With r2SCAN+rVV10, we obtain for the band of the Si-O stretch of OH bonded to Hf and Si (mixed with the torsion of OH bonded to Si; 2 modes per cell) at the reacting site before the step Hf-O-H* + TiCl4 → Hf-O-TiCl3* + HCl (earlier: HfCl4 binds at O-H and loses Cl as HCl, then H2O replaces the grafted group's Cl with OH, releasing HCl (three times)) on α-cristobalite SiO2(101) surface with 4.9 single silanol groups per nm² (1.6 nm² cell) (remark: such values missed their lab check in r2SCAN+rVV10) a harmonic wavenumber of the band's lowest mode of 840 cm-1, a harmonic wavenumber of the band's highest mode of 857 cm-1, a harmonic wavenumber (as seen by a field normal to the surface) of 855 cm-1 and a harmonic wavenumber (as seen by a field parallel to the surface) of 842 cm-1.